With PBEsol, we obtain for Si$_2$GeO$_6$ in C222 (remark: doubtful: it includes the strain energy of another functional's geometry) a ΔE$_{mix}$ vs. P6422 SiO$_2$ and P6422 GeO$_2$ of 3.164 meV atom⁻¹.